First-principles data

Na2CrF4 in P21/c
functional: r²SCAN+U
remark: the magnetic order is undecided
maximum on-site magnetic moment: 3.09 μ_B
magnetization: 0.527 T
energy of the lowest non-ferromagnetic order relative to the ferromagnetic state: 1 meV per magnetic atom